With BLYP, we obtain for a (11-20)-oriented surface of IrCo4Ag3 intermetallic in P3m1, #156 (film thickness 6.7 Å) (remark: doubtful: it includes the strain energy of another functional's geometry) a surface energy of 1.1 J/m2.

With PET-OMat-S (machine-learned potential), we obtain for a (11-20)-oriented surface of CsZnAs (cesium zinc arsenide) in P-6m2, #187 (film thickness 10.6 Å) a surface energy of 0.2 J/m2.

Calculations on the (100) surface of Ca3Ag2F8 in P2/m (13.3 Å film) with r2SCAN+D3(BJ)-ATM yield a surface energy of 0.4 J/m2.

With r2SCAN, we obtain for a (010)-oriented surface of Cs2Zn2STe2 in C2/m, #12 (film thickness 11.0 Å) a surface energy of 0.2 J/m2.

With PET-OMAD-S (machine-learned potential), we obtain for a (010)-oriented surface of ZrTiN2 (zirconium titanium nitride) in C2/m, #12 (film thickness 4.7 Å) a surface energy of 2.9 J/m2.

Calculations on a (10-10)-oriented surface of Ni2AgIn2 intermetallic in P-3m1, #164 (film thickness 11.2 Å) with PET-OMat-S (machine-learned potential) (remark: doubtful: the cell's symmetry or starting geometry may have kept it from a lower structure) yield a surface energy of 1.1 J/m2.

With EAM (force field), we obtain for a (100)-oriented surface of Co2Pt intermetallic in C2/m, #12 (film thickness 11.6 Å) a surface energy of 2.8 J/m2.

Calculations on a (010)-oriented surface of CsBC2F8 in P21/m, #11 (film thickness 7.5 Å) with AM05 (remark: doubtful: it includes the strain energy of another functional's geometry) yield a surface energy of 0.1 J/m2.

With PET-OMAD-S (machine-learned potential), we obtain for a (11-20)-oriented surface of Cu2HfP2 (copper hafnium phosphide) in P-3m1, #164 (film thickness 9.4 Å) a surface energy of 1.3 J/m2.

With r2SCAN+D3(BJ)-ATM, we obtain for a (100)-oriented surface of YHOSe in P21/m, #11 (film thickness 5.1 Å) a surface energy of 0.6 J/m2.

With optB86b-vdW, we obtain for the (100) surface of TiAlN in I-4m2 (8.3 Å film) (remark: doubtful: it includes the strain energy of another functional's geometry) a surface energy of 1.3 J/m2.

Calculations on a (001)-oriented surface of Ti5Se4 (titanium selenide) in I4/m, #87 (film thickness 3.4 Å) with BEEF-vdW (remark: doubtful: it includes the strain energy of another functional's geometry) yield a surface energy of 1.1 J/m2.

With LDA, we obtain for the (100) surface of MgAgCu2 in I4/mmm (3.8 Å film) (remark: doubtful: it includes the strain energy of another functional's geometry) a surface energy of 1.5 J/m2.

With r2SCAN, we obtain for a (110)-oriented surface of HgTl intermetallic in Pm-3m, #221 (film thickness 13.3 Å) a surface energy of 0.3 J/m2.

Calculations on a (11-20)-oriented surface of RuPtAl4 intermetallic in R-3m, #166 (film thickness 8.3 Å) with PBEsol yield a surface energy of 1.5 J/m2.

Calculations on a (100)-oriented surface of Ta3Pd intermetallic in Cmmm, #65 (film thickness 8.6 Å) with HSE12s (remark: doubtful: it includes the strain energy of another functional's geometry) yield a surface energy of 2.7 J/m2.

With LDA, we obtain for a (010)-oriented surface of HgSbTeI in Cm, #8 (film thickness 8.5 Å) (remark: doubtful: it includes the strain energy of another functional's geometry) a surface energy of 0.4 J/m2.

Calculations on a (100)-oriented surface of TiMo8 intermetallic in C2/m, #12 (film thickness 12.0 Å) with r2SCAN yield a surface energy of 3.2 J/m2.

With optPBE-vdW, we obtain for the (10-10) surface of Sr6AlSb2 in P-62m (22.4 Å film) (remark: doubtful: it includes the strain energy of another functional's geometry) a surface energy of 0.4 J/m2.

Calculations on a (010)-oriented surface of Mg2NiGa3 intermetallic in Cmcm, #63 (film thickness 8.5 Å) with PET-OMat-S (machine-learned potential) yield a surface energy of 0.9 J/m2.

Calculations on a (110)-oriented surface of TiRuRhIn intermetallic in F-43m, #216 (film thickness 4.4 Å) with HISS (remark: doubtful: it includes the strain energy of another functional's geometry) yield a surface energy of 2.1 J/m2.

With r2SCAN+SOC, we obtain for a (001)-oriented surface of PdAuBi4 intermetallic in P21/c, #14 (film thickness 10.2 Å) (remark: doubtful: it includes the strain energy of another functional's geometry) a surface energy of 0.4 J/m2.

With PBEsol, we obtain for a (001)-oriented surface of WIr8 intermetallic in I4/mmm, #139 (film thickness 5.8 Å) a surface energy of 3.6 J/m2.

Calculations on the (010) surface of Ti2WCo3Ge3 in Amm2 (5.2 Å film) with r2SCAN (remark: doubtful) yield a surface energy of 2.3 J/m2.

With HSEsol, we obtain for the (010) surface of Co2PtNi3 in Amm2 (3.9 Å film) (remark: doubtful: it includes the strain energy of another functional's geometry) a surface energy of 2.0 J/m2.

Calculations on a (110)-oriented surface of Ti4RhAg intermetallic in P4/mmm, #123 (film thickness 8.5 Å) with optB88-vdW (remark: doubtful: it includes the strain energy of another functional's geometry) yield a surface energy of 2.2 J/m2.

With r2SCAN, we obtain for a (10-10)-oriented surface of IrPt2 intermetallic in P-3m1, #164 (film thickness 21.5 Å) a surface energy of 2.1 J/m2.

Calculations on a (001)-oriented surface of CaIrIn4 intermetallic in Pmma, #51 (film thickness 7.4 Å) with HSE06 (remark: doubtful: it includes the strain energy of another functional's geometry) yield a surface energy of 1.0 J/m2.

With PET-OMat-S (machine-learned potential), we obtain for a (11-20)-oriented surface of InGaNAs in R3m, #160 (film thickness 5.6 Å) a surface energy of 0.4 J/m2.

Calculations on the (100) surface of Rh4Ni5 in I4/mmm (7.7 Å film) with HSE06 (remark: doubtful: it includes the strain energy of another functional's geometry) yield a surface energy of 1.9 J/m2.

Calculations on a (100)-oriented surface of MgPt2Al intermetallic in I4/mmm, #139 (film thickness 4.1 Å) with vdW-DF-cx (remark: doubtful: it includes the strain energy of another functional's geometry) yield a surface energy of 1.7 J/m2.

With MACE-MPA-0 (machine-learned potential), we obtain for a (110)-oriented surface of Ti4MnIr intermetallic in P4/mmm, #123 (film thickness 8.5 Å) a surface energy of 2.0 J/m2.